Simulation summary

BaSr2F6 in I4/mmm was studied in r²SCAN shifted to the HSE06 gap, where its direct absorption onset at α = 1 μm⁻¹ equals 8.83 eV, its calculated blueshift of the absorption onset from the bandgap equals 0.17 eV, its direct absorption onset at α = 10 μm⁻¹ equals 9.83 eV, its optical absorption coefficient for vertical transitions at a wavelength of 589 nm equals 0.00 per μm and its η_max of an ideal 0.5 μm thick solar cell (direct transitions only) equals 0.0 %.